Within r2SCAN+D3(BJ), a sheet of Hf5S6Se4 in C2/m (1 layer) is found to have an electron affinity χ of 4.99 eV.

Within mBEEF, the Ba<sub>2</sub>PdSe (11-20) surface in R-3m (4.6 Å thick film) is found to have an electron affinity χ of 2.05 eV.

the ordered Mg<sub>0.5</sub>Cd<sub>0.5</sub>Te (11-20) surface in R3m (6.9 Å thick film) was studied in HSE12, where its electron affinity χ equals 3.16 eV.

the SrBiO<sub>2</sub>Cl (010) surface in P2<sub>1</sub>/m (4.2 Å thick film) was studied in TM, where its electron affinity χ equals 2.61 eV.

Within r2SCAN meta-GGA, the ordered La<sub>2</sub>Br<sub>2.5</sub>Cl<sub>0.5</sub> (010) surface in C2/m (4.0 Å thick film) is found to have an electron affinity χ of 2.06 eV.

Within r2SCAN meta-GGA, the ordered Mg<sub>0.4</sub>Zn<sub>0.6</sub>S<sub>0.2</sub>Se<sub>0.8</sub> (010) surface in Cm (4.0 Å thick film) is found to have an electron affinity χ of 3.04 eV.

The (110) surface of Sr2AuBi in Fm-3m (13.9 Å film) was studied in mTASK, where its electron affinity χ equals 1.42 eV.

A (101) film of Ra<sub>2</sub>TeH<sub>2</sub> (thickness t ≈ 8 Å (ordered-cell indices), I substitution at the outermost H sites) was studied in HSE12s, where its electron affinity χ equals 1.77 eV.